| crystal | space group | case | theory | net magnetic moment [μB per atom] |
|---|---|---|---|---|
| neodymium oxysulphide | P-3m1 | (11-20) slab, 3.9-Å-thick slab | GGA-PBEsol | 1.20 |
| MnAl | Pm-3m | (110) surface, 18.5 Å film | GGA-PBEsol | 1.02 |